Simulation summary

r2SCAN+rVV10 gives Ba2MgBiAs (Cmc21, no. 36) (temperature: 600 K) a cubic forces at classical thermal displacements percent of harmonic of 26, a four phonon percent of heat carrying phonons scattering of 11 and a tunnelling percent of conductivity of 9.
HSE06+SOC predicts that electron carriers in Rb2BaMo2O8 (R-3m, no. 166) has a highest power factor over relaxation time (300 K) of 12 ×10¹⁰ W/(m K² s), a highest power factor over relaxation time (600 K) of 16 ×10¹⁰ W/(m K² s) and a highest power factor over relaxation time (900 K) of 16 ×10¹⁰ W/(m K² s).